Computed values

| formula | symmetry | system | method | remark | result |
|---|---|---|---|---|---|
| product complex for the gas-phase ligand-exchange reaction Hf(CH3O)4 + AlH3 → HfH(CH3O)3 + AlH2(CH3O) | - | calculated as a singlet | ωB97X-D3(BJ) | - | Hf-O distance (bond that the reaction breaks) 2.17 Å; Hf-O Mayer bond order (bond that the reaction breaks) 0.46; Al-H distance (bond that the reaction breaks) 4.05 Å; Al-H Mayer bond order (bond that the reaction breaks) 0.00; Hf-H distance (bond that the reaction forms) 1.85 Å; Hf-H Mayer bond order (bond that the reaction forms) 0.98 |
| native oxide of tungsten, modeled as amorphous WO3 with 4.1 OH per nm² | - | reaction MoCl5 → MoCl4* + Cl* at a full inhibitor layer of butylphosphonic acid (bound by BuPO3H2 + OH* → PC4H10O3* + H2O; 1.4 per nm²), less one molecule per cell,, 10 Pa gas pressure, 1.46 nm² cell | transition-state theory on optB88-vdW//r2SCAN+rVV10 | not checked against measurements; an unconfirmed saddle; one patch of a glass that a learned potential made; the product can fall back, so it assumes a further step that takes 1 s; with estimated vibrations | log10 of the net rate per site in s⁻¹, ignoring competing reactions (250 °C) -4.0; log10 of the net rate per site in s⁻¹, ignoring competing reactions (400 °C) -6.1; log10 of the net rate per site in s⁻¹, ignoring competing reactions (550 °C) -7.4 |
| Ta | Im-3m | Be on Ta's site at the coherent twin boundary on (112), after sliding sideways from the ideal structure | r²SCAN | not checked against measurements; the reference site may not be converged | segregation energy (on the site nearest the fault plane, negative if bound) -0.071 eV; segregation energy (on the lowest site near the fault, negative if bound) -0.185 eV |
| gas-phase reaction AlH2(SMe) → AlH2 + SMe | - | - | a collision-limit estimate on PBE0-D3(BJ) | not checked against measurements | log10 of an upper bound on the high-pressure rate constant in s⁻¹ (200 °C) -22.7; log10 of an upper bound on the high-pressure rate constant in s⁻¹ (300 °C) -15.7; log10 of an upper bound on the high-pressure rate constant in s⁻¹ (400 °C) -10.7 |
| amorphous gallium-zinc oxide (1:5 Ga:Zn) | - | O atom (bonded to 1 Ga and 3 Zn at 1.91 to 2.03 Å), quenched, defect-free, sample ID 1 | r²SCAN | such values missed their lab check; a learned potential made the glass | quadrupole coupling C_Q of ¹⁷O -1.81 MHz; field-gradient asymmetry η 0.57 |
| ScPtGe | Pnma | r2SCAN structure, axes b < a < c | r2SCAN + spin-orbit coupling | - | product ρλ of resistivity and mean free path (constant mean free path, along a) 24.3 ×10⁻¹⁶ Ω m²; product ρλ of resistivity and mean free path (constant mean free path, along b) 11.5 ×10⁻¹⁶ Ω m²; product ρλ of resistivity and mean free path (constant mean free path, along c) 34.7 ×10⁻¹⁶ Ω m²; product ρλ of resistivity and mean free path (constant mean free path, from the conductivity's mean over directions) 19.1 ×10⁻¹⁶ Ω m² |
| combined attack of HF(aq) and H3O⁺(aq) that cleaves the Si–N bond in silicon nitride modeled as the cluster Si(NH2)F2-N(SiH3)2 | - | 3 extra explicit H2O, [preassociated etchant] = 1 M, associative mechanism | ωB97M-V/SMD//B3LYP-D4 | this method missed its lab check | electronic energy of the third intermediate relative to the separated reactants (adduct) -167.7 kJ/mol; electronic energy of the fourth transition state relative to the separated reactants (H transfer) -144.1 kJ/mol; electronic energy of the fourth intermediate relative to the separated reactants (adduct) -159.2 kJ/mol; electronic energy of the fifth transition state relative to the separated reactants (Si-N breaks) -134.2 kJ/mol; electronic energy of the product complex relative to the separated reactants -157.3 kJ/mol |
| monoclinic HfO2 | P21/c | Si on Hf's site | r2SCAN with HSE06 band edges | - | zero phonon line (hole capture at charge -1) 4.47 eV; relaxation energy (hole capture at charge -1) 2.02 eV; mean phonon energy (hole capture at charge -1) 43 meV; lower bound on the Huang Rhys factor (hole capture at charge -1) 47.6; classical barrier to nonradiative capture (hole capture at charge -1) 0.74 eV; emission width at 300 K (hole capture at charge -1) 0.84 eV |
| Si(100)-(2×1) with Cl-Si-Si-Cl surface dimers (one Cl per dimer atom) | - | reaction AsH3 → AsH2* + H* (opening one of the surface's Si-Si bonds), lateral cell area: 1.18 nm² | r2SCAN+rVV10 | this method missed its lab check on barriers | activation barrier (from the adsorbed state) 2.00 eV; transition-state energy (relative to the separated reactants) 1.85 eV |
| Si3N4(0001) (β phase, NH2: 6.0 nm⁻², NH: 6.0 nm⁻²) | - | F atom (in F5W; bonded to W; F-W 1.92 Å) of the adsorbed product of the step N-H* + WF6 → N-WF5* + HF, adsorption density 0.67 nm⁻² | HSE06 ΔSCF on r2SCAN+rVV10 geometries | its lab check passed, but had no case like this; the product may have lower forms; less sure, as electrons probably drifted into a level that the hole pulls down | core-level F 1s binding energy (from the vacuum level of the adsorbate-free surface, calibrated to one measured line) 687.21 eV |
| α-Al2O3(0001) with no adsorbates | - | reaction HfCl4 → HfCl3* + Cl* (dissociative adsorption), 1.37 nm² slab cell | r2SCAN+rVV10 | - | Hf-O distance at the transition state (a bond that the reaction forms) 2.02 Å; Cl-Al distance at the transition state (a bond that the reaction forms) 2.11 Å; Hf-Cl distance at the transition state (a bond that the reaction breaks) 3.37 Å; lower bound on the transition state's imaginary frequency 69 cm-1 |
| 4H-SiC | - | hydrogen interstitial defect, 4H structure, charge state -1, defect density 1e20 cm^-3, orientationally averaged, electron-phonon scattering not included | PBEsol (partly with r2SCAN force constants) + T-matrix and Boltzmann transport | the same calculation in r2SCAN missed its lab check on dopants that give free carriers; the defect's scattering is probably a little low | lattice thermal conductivity at 300 K (with only the defect's force-constant change, as if it had no mass) 274 W/(m K) |
| the gas-phase dissociation SiF2(SMe) → SiF(SMe) + F | - | - | PBE0-D3(BJ)//ωB97X-D3(BJ) | not checked against measurements | bond dissociation energy at 0 K 4.62 eV |
| amorphous-phase In2O3 | - | O atom (bonded to 3 In at 2.08 to 2.12 Å), quenched, defect-free, sample ID 3 | HSE06 on r2SCAN geometries | such values missed their lab check; a learned potential made the glass | quadrupole coupling C_Q of ¹⁷O 5.12 MHz |
| first transition structure in the reaction where the H2F3⁻ anion cleaves the Si–N bond of Si(OH)3–N(SiH3)2 (a molecular model of silicon nitride) in water | - | 3 further explicit waters, etchant at 1 mol/L, associative path; at this point: Si-F forms | ωB97M-V/SMD//B3LYP-D4 | - | Si-N Wiberg bond order (bond to the leaving group) 0.73; intrinsic atomic orbital charge on the central Si 1.86 e; intrinsic atomic orbital charge on the leaving N -1.34 e; Si-F Wiberg bond order (forming bond) 0.19 |
| gas-phase reaction AlI3 + H2O → AlI2(OH) + HI | - | - | transition-state theory on ωB97M(2)//PBE0-D3(BJ) | not checked against measurements; the saddle lies below the separated products; the reactants first form a complex; the barrier from the reactants' complex may be much higher | log10 of the rate per molecule in s⁻¹ under 100 Pa of the co-reactant (200 °C) 3.4; log10 of the rate per molecule in s⁻¹ under 100 Pa of the co-reactant (300 °C) 3.4; log10 of the rate per molecule in s⁻¹ under 100 Pa of the co-reactant (400 °C) 3.4 |
| reaction Ru(cymene)(chd)* + O* → Ru(cyclo[CH2CHCHCHCHCH])(cymene)* + OH* on Ru(10-15) | - | chd: 1,3-cyclohexadiene, cymene: p-cymene | harmonic transition-state theory on r2SCAN+rVV10//rev-vdW-DF2 | the same calculation in rev-vdW-DF2 missed its lab check on barriers; the barrier may be far too high, as the path may not begin at the reactant's lowest pose | log10 of the forward rate constant in s⁻¹ (200 °C, per site at unit coverages) -0.3; log10 of the forward rate constant in s⁻¹ (300 °C, per site at unit coverages) 2.0; log10 of the forward rate constant in s⁻¹ (400 °C, per site at unit coverages) 3.6; log10 of the backward rate constant in s⁻¹ (300 °C, per site at unit coverages) -0.2 |
| gaseous Ba(acac)2 | - | acac: acetylacetonato | PBE0-D3(BJ) | - | Ba-O distance (centre to ligand) 2.534 Å; intrinsic atomic orbital charge on the central Ba 1.89 e; Bader charge on the central Ba 1.71 e |
| surface-bound AlF3 on aluminum-terminated Al3Ti(110) | - | - | detailed balance with unit sticking on r2SCAN+rVV10//rev-vdW-DF2 | the same calculation in rev-vdW-DF2 missed its lab check on binding energies | log10 of the desorption rate constant in s⁻¹ (200 °C) -8.3; log10 of the desorption rate constant in s⁻¹ (300 °C) -4.0; log10 of the desorption rate constant in s⁻¹ (400 °C) -1.0 |
| L12 Cu3Au | Pm-3m | no grain boundaries, completely diffuse surface scattering, orientation average | r2SCAN + a Boltzmann size-effect model | not checked against measurements; its bulk resistivity comes from a calculation that missed its lab check | square-wire resistivity at 295 K (5 nm wide) 21.3 μΩ cm; square-wire resistivity at 295 K (10 nm wide) 12.3 μΩ cm; square-wire resistivity at 295 K (20 nm wide) 7.67 μΩ cm; square-wire resistivity at 295 K (50 nm wide) 4.85 μΩ cm |
| bare Mo(110) | - | reaction MoOF4 → MoOF4* (between the inhibitors) at a full inhibitor layer of butanethiol (bound by BuSH → C4H9S* + ½ H2; 5.9 per nm²), less one molecule per cell,, 1.54 nm² cell | r2SCAN+rVV10 | not checked against measurements; other bonds change too; the inhibitors move aside, over an unknown barrier | reaction energy (from the separated reactants to the adsorbed products) -3.35 eV |
| the asymmetric 45.0° grain boundary (4 -4 1)/(-1 -14 10) (Σ99) in CsCl-type RuAl | - | - | r²SCAN | - | radius of the largest interstitial hole, to the nearest nucleus 2.23 Å |
| low-density amorphous InGaZnO4 (5.53 g/cm³) | - | In atom (with a share of the trapped electrons; neighbours O at 2.07, 2.19 and 2.23 Å; nearest metal In at 2.93 Å; 2.23 Å from the defect) at an O vacancy holding one H (charge -1; as H on metal; the missing O was bonded to 3 In and 1 Ga; nearest metals Ga at 2.0 Å, In at 2.2 Å, In at 2.3 Å, In at 2.7 Å and In at 3.0 Å) | LAK ΔSCF on r2SCAN geometries | not checked against measurements; a learned potential made the glass; metals trap two of the electrons, and in HSE06 such forms are almost never as stable as charge +1; without the cell's charged background, about 0.2 eV higher per unit of positive charge | core-level In 3d binding-energy shift (relative to its element's mean in the defect-free film) 0.02 eV |
| surface-bound SiH3N(CH3)2 on silicon-terminated NiSi2(111) | - | - | rev-vdW-DF2 | this method missed its lab check | adsorption energy (negative if bound) -0.93 eV; formation energy (against CH4(g), NH3(g), SiH4(g) and H2(g)) 0.69 eV |